DFT results

Q: What does r2SCAN give for Mg1 Ti4 (space group Immm)?
A: The Drude plasma frequency is 1.95 eV, the RMS Fermi velocity is 1.89 ×10⁵ m/s, the interconnect figure of merit ρλ is 25.8 ×10⁻¹⁶ Ω m², the lowest Drude plasma frequency is 1.17 eV, the maximum plasma frequency is 2.50 eV and the ρλ along the most favorable axis is 16.4 ×10⁻¹⁶ Ω m².

Task: estimate the r2SCAN result for Au3 Ca1 Ga4 (space group P4/mmm).
Answer: Drude plasma frequency 6.35 eV, RMS Fermi velocity 9.46 ×10⁵ m/s, interconnect figure of merit ρλ 11.9 ×10⁻¹⁶ Ω m², lowest Drude plasma frequency 5.06 eV, maximum plasma frequency 6.91 eV and ρλ along the most favorable axis 10.1 ×10⁻¹⁶ Ω m²

Task: estimate the r2SCAN result for sodium nitride (space group Pnma).
Answer: Drude plasma frequency 0.39 eV, RMS Fermi velocity 2.06 ×10⁵ m/s, interconnect figure of merit ρλ 971 ×10⁻¹⁶ Ω m², lowest Drude plasma frequency 0.37 eV, maximum plasma frequency 0.40 eV and ρλ along the most favorable axis 805 ×10⁻¹⁶ Ω m²

Task: estimate the r2SCAN result for hexagonal zirconium monoxide.
Answer: Drude plasma frequency 0.80 eV, RMS Fermi velocity 3.44 ×10⁵ m/s, interconnect figure of merit ρλ 326 ×10⁻¹⁶ Ω m², lowest Drude plasma frequency 0.68 eV, maximum plasma frequency 0.86 eV and ρλ along the most favorable axis 286 ×10⁻¹⁶ Ω m²

Q: What does r2SCAN give for Cu1 Ga5 Zr1 (space group P4/mmm)?
A: The Drude plasma frequency is 6.06 eV, the RMS Fermi velocity is 8.54 ×10⁵ m/s, the interconnect figure of merit ρλ is 12.2 ×10⁻¹⁶ Ω m², the lowest Drude plasma frequency is 5.34 eV, the maximum plasma frequency is 6.38 eV and the ρλ along the most favorable axis is 11.6 ×10⁻¹⁶ Ω m².

Task: estimate the r2SCAN result for Y5Pt (space group C2/m).
Answer: Drude plasma frequency 2.68 eV, RMS Fermi velocity 3.38 ×10⁵ m/s, interconnect figure of merit ρλ 24.9 ×10⁻¹⁶ Ω m², lowest Drude plasma frequency 2.38 eV, maximum plasma frequency 3.12 eV and ρλ along the most favorable axis 19.2 ×10⁻¹⁶ Ω m²

Task: estimate the r²SCAN+rVV10 result for Au1 Ba2 P2 Pd1 (space group P-6m2).
Answer: Drude plasma frequency 3.45 eV, RMS Fermi velocity 7.45 ×10⁵ m/s, interconnect figure of merit ρλ 31.3 ×10⁻¹⁶ Ω m², lowest Drude plasma frequency 0.25 eV, maximum plasma frequency 4.22 eV and ρλ along the most favorable axis 20.9 ×10⁻¹⁶ Ω m²

Task: estimate the r2SCAN result for Ag1 Mg3 Sc2 (space group Pmm2).
Answer: Drude plasma frequency 3.94 eV, RMS Fermi velocity 3.96 ×10⁵ m/s, interconnect figure of merit ρλ 13.8 ×10⁻¹⁶ Ω m², lowest Drude plasma frequency 3.43 eV, maximum plasma frequency 4.55 eV and ρλ along the most favorable axis 10.6 ×10⁻¹⁶ Ω m²

Q: What does r2SCAN give for Sr3Rh7B2 (space group R-3m)?
A: The Drude plasma frequency is 3.63 eV, the RMS Fermi velocity is 3.84 ×10⁵ m/s, the interconnect figure of merit ρλ is 15.1 ×10⁻¹⁶ Ω m², the lowest Drude plasma frequency is 3.01 eV, the maximum plasma frequency is 4.63 eV and the ρλ along the most favorable axis is 9.36 ×10⁻¹⁶ Ω m².

Task: estimate the r2SCAN result for Pt6 Y5 Zr1 (space group Immm).
Answer: Drude plasma frequency 5.16 eV, RMS Fermi velocity 5.99 ×10⁵ m/s, interconnect figure of merit ρλ 11.7 ×10⁻¹⁶ Ω m², lowest Drude plasma frequency 4.43 eV, maximum plasma frequency 5.55 eV and ρλ along the most favorable axis 10.3 ×10⁻¹⁶ Ω m²

Task: estimate the r2SCAN result for Co1 Cr2 Ni3 (space group P2/c).
Answer: Drude plasma frequency 2.10 eV, RMS Fermi velocity 1.41 ×10⁵ m/s, interconnect figure of merit ρλ 17.3 ×10⁻¹⁶ Ω m², lowest Drude plasma frequency 1.76 eV, maximum plasma frequency 2.36 eV and ρλ along the most favorable axis 14.4 ×10⁻¹⁶ Ω m²

Task: estimate the r2SCAN result for Cu1 Ir1 Mg1 Zr1 (space group F-43m).
Answer: Drude plasma frequency 4.69 eV, RMS Fermi velocity 4.64 ×10⁵ m/s and interconnect figure of merit ρλ 11.7 ×10⁻¹⁶ Ω m²